DFT results

Formula & Symmetry & Functional & Remark & Formation energy from the elements [eV/atom] \\
\hline
barium hafnium tin oxide Ba₄Hf₃SnO₁₂ & P4/mmm & r2SCAN meta-GGA & - & -3.4 \\
Sc3PS2 & Immm & HSE06 hybrid DFT & - & -2.0 \\
barium scandium titanium oxide Ba₂ScTiO₆ & Fm3̄m & TM & - & -3.1 \\
AgAl₂Se₃I & Cm & HSE06 hybrid DFT & doubtful: it includes the strain energy of another functional's geometry & -0.8 \\
LaCuSb & P-6m2 & HSE06 hybrid DFT & - & -1.0 \\
magnesium lead sulfide MgPb₃S₄ & C2/m & HSE06 hybrid DFT & - & -0.8 \\
Ge₃S₄Se₂ & P3m1 & DFT-LDA & doubtful: it includes the strain energy of another functional's geometry & -0.3 \\
V5Pt & C2/m & HSE06 hybrid DFT & - & -0.4 \\
Ir-Cd compound Ir₂Cd₃ & P3̄m1 & PET-OMat-S (machine-learned potential) & - & 0.2 \\
L11 PtCu & R3̄m & AM05 & - & -0.2 \\
CaSnO2S & P4mm & rMS-RPBEl & - & -1.8 \\
silver cadmium aluminum sulfide AgCd₂AlS₄ & I4̄2m & vdW-DF3-opt1 & - & -0.8 \\
silver gold sulfide Ag₃AuS₂ & R32 & r2SCAN+D4 & - & -0.1 \\
Ca-Mg-Sc-In compound CaMgScIn & F4̄3m & SOGGA & - & -0.3 \\
Mg-Ti-Pt-Cu compound MgTiPtCu & F4̄3m & r2SCAN meta-GGA & - & -0.6 \\
Hf-Zr-Mo-Ir compound HfZrMoIr & F4̄3m & HSE06 hybrid DFT & - & -0.6 \\